Relaxed structures from a DFT study of the gas-phase insertion MoCl4 + SiHCl → Mo(SiHCl2)Cl3

They can include metastable forms and fragments. Learned potentials proposed many of the starting structures.

The reactants' complex (5 Cl, 1 H, 1 Mo and 1 Si atoms, triplet), relaxed in ωB97X-D3(BJ):
8
pbc="F F F"
Mo 0.762 -0.358 -0.346
Cl 2.612 0.1 -1.577
Cl 1.543 -1.892 1.064
Cl -0.629 -1.124 -1.899
Cl 0.544 1.779 0.552
Si -1.395 0.777 1.507
H -0.765 -0.538 0.762
Cl -2.674 1.257 -0.062
